Compound	Space group	Method	Remark	Formation energy [eV per atom]
Ta3TiC2Ge2	P3m1	DFT-PBEsol	-	-0.66
BaPO3	Fm-3m	DFT-r2SCAN	-	-2.10
Co2Ru2NiAg	Amm2	BEEF-vdW	doubtful: it includes the strain energy of another functional's geometry	0.38
ZrTaNbMoS8	Cm	r2SCAN+D3(BJ)	-	-1.25
Mg5CrNi2O8	P4/mmm	OFR2	doubtful: it includes the strain energy of another functional's geometry	-2.15
Zr2TaC2	C2/c	BEEF-vdW	-	-0.75
NbPt2	Immm	DFT (LDA)	doubtful: it includes the strain energy of another functional's geometry	-0.73
Ag2AuSn	P4/mmm	DFT-PBEsol	-	-0.06
Ru3Pt2PdNi6	Pmm2	vdW-DF-cx	doubtful: it includes the strain energy of another functional's geometry	0.14
Sr2Os4GeP3	Amm2	vdW-DF-C09	doubtful: it includes the strain energy of another functional's geometry	-0.54
Ag2In2STe3	C2	MACE-MPA-0 (machine-learned potential)	-	-0.34
Pt5Se8Te2	P3m1	r2SCAN+rVV10	-	-0.43
Hf3NbCN2	Imm2	PET-OMat-S (machine-learned potential)	-	-1.22
TaCo	Cmcm	DFT-r2SCAN	-	-0.15
MgAgP	P4/nmm	DFT-r2SCAN	-	-0.34
ReCoSi	P-62m	MACE-MPA-0 (machine-learned potential)	-	-0.31